PbSr3Se3S in Pm-3m; r2SCAN; CBM effective mass: 0.20 m_e
Cd3AsSeCl in Cm; r2SCAN; CBM effective mass: 0.12 m_e
Si12O23 in P1; r2SCAN; CBM effective mass: 1.08 m_e
LiCdSb in Pnma; r2SCAN+rVV10; CBM effective mass: 0.14 m_e
ZrSeS2 in P21/m, carriers: electrons; HSE06 with spin-orbit coupling where it matters; CBM effective mass: 0.40 m_e
ZnCdNa2P2 in P21/m; r2SCAN; CBM effective mass: 0.12 m_e
ZrSe2 (zirconium diselenide) in P-3m1; r2SCAN; CBM effective mass: 0.48 m_e
Lu2Sn2O7 in Fd-3m; r2SCAN; CBM effective mass: 0.34 m_e
Ge2SiTe3 in P3m1; r2SCAN; CBM effective mass: 0.17 m_e
CuSeCN (copper(I) selenocyanate) in P63mc; r2SCAN; CBM effective mass: 0.85 m_e
TlLiSe in Pnma; r2SCAN; CBM effective mass: 0.31 m_e
GaInSrP2 in P63mc; r2SCAN; CBM effective mass: 0.17 m_e
Li2ZnGeO4 in Pmn21; r2SCAN; CBM effective mass: 0.40 m_e
MgCu2Te2 in P-3m1; PBE; CBM effective mass: 0.19 m_e
BaCS3 in R3m; r2SCAN+rVV10; CBM effective mass: 0.77 m_e
Cu2SiSe3 in Cc; r2SCAN; CBM effective mass: 0.15 m_e
SnBaNa2S4 in I-42m; r2SCAN; CBM effective mass: 0.49 m_e
SrLiAs in Pnma; r2SCAN+rVV10; CBM effective mass: 0.49 m_e
Mg2Ga2Se2S3 in P-3m1; r2SCAN+rVV10; CBM effective mass: 0.20 m_e
ilmenite-type lithium metaarsenate; r2SCAN; CBM effective mass: 0.56 m_e
Cd4P2Se in P42/nmc; r2SCAN; CBM effective mass: 0.06 m_e
SiAsCl in Pnnm; r2SCAN+D4; CBM effective mass: 0.36 m_e
LiZnP in F-43m; r2SCAN; CBM effective mass: 0.33 m_e
defect chalcopyrite zinc gallium telluride; r2SCAN+rVV10; CBM effective mass: 0.40 m_e
InMgAgI6 in R3; r2SCAN; CBM effective mass: 1.97 m_e
monoclinic indium monoselenide; r2SCAN+rVV10; CBM effective mass: 0.26 m_e [experiment: InSe (phase not stated): electron mass = 0.143 m_e]
AlBiBr6 in P-1; r2SCAN+rVV10; CBM effective mass: 0.95 m_e
GaSbO4 (gallium antimonate) in I41md; r2SCAN; CBM effective mass: 0.26 m_e
pyrochlore Y2Ge2O7 in Fd-3m; r2SCAN; CBM effective mass: 0.35 m_e
BaNaP in P-62m; r2SCAN; CBM effective mass: 0.44 m_e
KNa2Sb in Fm-3m; r2SCAN; CBM effective mass: 0.14 m_e
ZnLi4TeO6 in C2; r2SCAN; CBM effective mass: 0.59 m_e